Fe<sub>2</sub>IrSi (P4/nmm, tetragonal) by r2SCAN meta-GGA => net magnetization 1.28 Bohr magnetons per atom